r²SCAN+rVV10 with HSE06 band edges predicts that a vacant selenium site ($\mathrm{Va_{Se}}$) in ordered ZnTe$_{0.5}$Se$_{0.5}$ (P$\bar{4}$m2) (in the growth that favours it most) has a formation energy with the Fermi level at midgap of 2.13 eV. PBE0 predicts that the carbon-fluorine pair ($\mathrm{C_{O}}$–$\mathrm{F_{i}}$) in monoclinic zirconium(IV) oxide (remark: C_O–F_i(+3) can rearrange into a lower defect; C_O–F_i(+2) can rearrange into a lower defect; C_O–F_i can rearrange into a lower defect) has a (3+/2+) charge transition level above the VBM of 3.36 eV.